Simulation summary

Task: estimate the DFT (PBE) result for WRuO4 [Cmmm] (-2.4% biaxial strain in the (001) plane).
Answer: lattice constant a 6.654 Å, lattice constant b 6.743 Å, lattice constant c 2.924 Å, density 8.834 g/cm³, mean distance to the nearest neighbour 1.961 Å and shortest distance from Ru to its first shell of neighbours 2.001 Å

Q: What does GW (G0W0 from PBE) give for perovskite KZnF3 [Pm-3m] (-2% uniaxial strain along [001])?
A: The calculated smallest direct gap is 8.976 eV.

Q: What does GLLB-SC give for a sheet of VReS4 (+1% biaxial strain in its plane)?
A: The calculated band gap is 1.3 eV.

Task: estimate the SevenNet-0 (machine-learned potential) result for Co1 Ru1 Si2 V2 [R$\bar{3}$m].
Answer: lowest optical phonon at the zone centre (negative if imaginary) 110.0 cm⁻¹